Computed values

revM11 run on SrWO4 (space group C2/c) finished: calculated width of the largest electronic gap close to E_F = 11.93 eV, calculated E_LUMO − E_HOMO = 11.93 eV
r2SCAN+D4 run on ZnInNO (space group Pmc21), (010) surface, 17.4 Å film finished: IP = 5.60 eV